Compound & Space group & Case & Functional & Remark & Result & experiment \\
\hline
CdHg6SeTe2S4 & Cm & - & Stillinger-Weber (force field) & - & transverse elastic wave velocity in the polycrystal 1.648 km/s; Debye temperature derived from elastic moduli 181.9 K & - \\
BaSrZn2Sn2 & P-3m1 & - & PET-OMAD-S (machine-learned potential) & - & wavenumber of the lowest-lying optical phonon at the Brillouin zone centre (negative if imaginary) 60.38 cm⁻¹ & - \\
manganese aluminum germanide (MnAl$_{2}$Ge) & Cmcm & - & HSE12 & - & net spin moment 0.39 μB per atom & - \\
Ag3Al & C2/c & (001) surface, 7.0 Å film & HSEsol & doubtful & DOS within ~0.2 eV of E$_{F}$ 0.343 states/eV per atom & - \\
CeCu2Si2 & I4/mmm & (100) surface, 8.1 Å film & LDA & - & calculated energy gap 0.00 eV & bulk CeCu2Si2 (I4/mmm): band gap 0 eV (a metal, no gap) \\
intermetallic NbCu$_{2}$ & I4/mmm & - & HSE12s & - & DOS within ~0.2 eV of E$_{F}$ 0.665 states/eV per atom; Fermi velocity averaged over the Fermi surface 6.148 10⁵ m/s & - \\
intermetallic Zr$_{2}$NiAl$_{8}$ & P4/mmm & neutral aluminum antisite on the zirconium site, vs. pure elements, 33 atoms/cell & TM & doubtful: it includes the strain energy of another functional's geometry & formation energy E$_{f}$ 2.25 eV & - \\
intermetallic Ba$_{2}$SrPd$_{9}$ & C2/m & neutral barium vacancy defect, 36 atoms per supercell & PBEsol & doubtful: it relaxed to a cell whose proportions differ from the given one's by over 8% & DOS within ~0.4 eV of E$_{F}$ 0.732 states/eV per atom & - \\